tetragonal Ta₄OsSi₃ in I4/mcm
functional: r2SCAN
magnetic moment per atom: 0.00 μB/atom